Simulation summary

AuCuF6 (R-3) by r2SCAN -> softest optical mode frequency at q = 0 (negative if unstable) 78.04 cm⁻¹